RuCoPdNi in Pmmm, no. 47 by PW91 => density of states within about 0.2 eV of the Fermi level 1.368 states/eV per atom, mean Fermi velocity 2.601 10⁵ m/s, spin polarisation near the Fermi level -16.58 %, largest spin moment on one atom 1.815 μB
NbMo in Pm-3m, no. 221 by optB88-vdW => volume 17.0 Å³/atom